According to the study of adsorption in HSE06 (starting from r2SCAN's structures), the (0001) surface of InGaSeS (space group P-3m1) has a HSE06 adsorption energy of CO of -0.01 eV.

At the the study of adsorption in HSE06 (starting from r2SCAN+rVV10's structures) level, the (0001) surface of tetradymite-type Bi2Te2Se (space group R-3m) shows a HSE06 adsorption energy of CO of 0.01 eV.

At the the study of adsorption in HSE06 (starting from r2SCAN's structures) level, the (010) surface of CuHg2AlTe4 (space group Pmn21) (slab: large) shows a HSE06 adsorption energy of CO of -0.02 eV.

At the the study of adsorption in HSE06 (starting from r2SCAN's structures) level, the (100) surface of Ba2InNbO6 (space group Fm-3m) shows a HSE06 adsorption energy of CO of -0.19 eV.

At the the study of adsorption in HSE06 (starting from r2SCAN's structures) level, the (100) surface of Zr4BN3 (space group Pm-3m) shows a HSE06 adsorption energy of CO of -1.339 eV.

According to the study of adsorption in HSE06 (starting from r2SCAN+rVV10's structures), the InSiS3(0001) surface (space group No. 162) has a HSE06 adsorption energy of CO of 0.00 eV.

According to the study of adsorption in HSE06 (starting from r2SCAN+rVV10's structures), the CuPtSbS2(010) surface (space group No. 36) has a HSE06 adsorption energy of CO of -0.66 eV.

According to the study of adsorption in HSE06 (starting from r2SCAN's structures), the Ti2MoZn(001) surface (space group No. 123) has a HSE06 adsorption energy of CO of -3.239 eV.

At the the study of adsorption in HSE06 (starting from r2SCAN's structures) level, the KCd4As3(10-14) surface (space group No. 166) shows a HSE06 adsorption energy of CO of -0.06 eV.

At the the study of adsorption in HSE06 (starting from r2SCAN's structures) level, the (101) surface plane of bismutocolumbite (BiNbO4) shows a HSE06 adsorption energy of CO of -0.24 eV.

At the the study of adsorption in HSE06 (starting from r2SCAN+rVV10's structures) level, the CsAuSiS3(110) surface (space group No. 12) shows a HSE06 adsorption energy of CO of -0.08 eV.

At the the study of adsorption in HSE06 (starting from r2SCAN's structures) level, the CrTiTaO6(110) surface (space group No. 102) shows a HSE06 adsorption energy of CO of -0.72 eV.